crystal, symmetry, theory, result
C13H17ClN2O, P-1, r²SCAN+rVV10, number of 2p electrons per nitrogen atom in filled states 3.7; N 2p-band center vs. VBM (occupied states) -5.96 eV; number of 3p electrons per chlorine atom in filled states 5.7; Cl 3p-band center vs. VBM (occupied states) -0.82 eV
La3CBr5, C2/c, r²SCAN+rVV10, number of 5d electrons per lanthanum atom in filled states 1.8; number of 4f electrons per lanthanum atom in filled states 0.2; La 4f-band center vs. VBM (occupied states) -1.18 eV; number of 2p electrons per carbon atom in filled states 3.2; C 2p-band center vs. VBM (occupied states) -0.30 eV; number of 4p electrons per bromine atom in filled states 5.4
Tl3CeU2Se6, C2/m, r²SCAN+rVV10, number of 6s electrons per thallium atom in filled states 1.9; Tl 6s-band center vs. VBM (occupied states) -5.62 eV; number of 6p electrons per thallium atom in filled states 0.9; number of 5d electrons per cerium atom in filled states 1.8; number of 4f electrons per cerium atom in filled states 1.2; Ce 4f-band center vs. VBM (occupied states) -0.50 eV
In5GaF8, I-4, DFT-r2SCAN, number of 4p electrons per gallium atom in filled states 0.6; Ga 4p-band center vs. VBM (occupied states) -5.76 eV; number of 2p electrons per fluorine atom in filled states 5.6; F 2p-band center vs. VBM (occupied states) -4.76 eV
K2Ba(NO2)4, C2/m, DFT-r2SCAN, number of 3p electrons per potassium atom in filled states 6.0; K 3p-band center vs. VBM (occupied states) -12.44 eV; number of 5p electrons per barium atom in filled states 6.0; Ba 5p-band center vs. VBM (occupied states) -10.95 eV; number of 2p electrons per nitrogen atom in filled states 2.6; N 2p-band center vs. VBM (occupied states) -6.18 eV
C5H3BrOS, P21/c, r²SCAN+rVV10, number of 3p electrons per sulfur atom in filled states 3.7; S 3p-band center vs. VBM (occupied states) -3.29 eV; number of 4p electrons per bromine atom in filled states 5.0; Br 4p-band center vs. VBM (occupied states) -2.25 eV
Ni5Pt6Sb, Immm, DFT-r2SCAN, number of 5p electrons per antimony atom in filled states 3.3; mean energy of the filled antimony 5p states measured from the Fermi level -5.66 eV
VCoNiZn, P4mm, DFT-r2SCAN, number of 3d electrons per zinc atom in filled states 10; mean energy of the filled zinc 3d states measured from the Fermi level -7.38 eV